Calculated properties

Calculations on BiSbAlS4Cl [Cm] with DFT (LDA) (remark: doubtful) yield a hole mass (harmonic mean over directions) of 0.734 m_e.

Calculations on Cd6TiO8 [Fm-3m] with MS0 yield a hole mass (harmonic mean over directions) of 0.880 m_e.

With AM05, we obtain for Al2SiS [I-42d] a hole mass (harmonic mean over directions) of 0.592 m_e.

Calculations on half-Heusler TiPdGe with MS2 yield a hole mass (harmonic mean over directions) of 0.816 m_e.

Calculations on TiS2Br2 [C2/m] with rVV10 yield a hole mass (harmonic mean over directions) of 2.416 m_e, a shear modulus (Hill average) of 13.10 GPa, a Young's modulus (Hill average) of 33.59 GPa, a highest zone-centre vibration of the computed cell of 549.3 cm⁻¹ and a Poisson's ratio (Hill average) of 0.282.

Calculations on ordered AlSe0.5S0.5 [R3m] with r2SCAN+D3(BJ) yield a hole mass (harmonic mean over directions) of 0.601 m_e.

With HLE16, we obtain for Ba2CaSiO [C2/m] (remark: doubtful: the gap is so narrow that the bands may be inverted) a hole mass (harmonic mean over directions) of 0.403 m_e.

With DFT (LDA), we obtain for AsGaO2S [P4mm] a hole mass (harmonic mean over directions) of 0.533 m_e.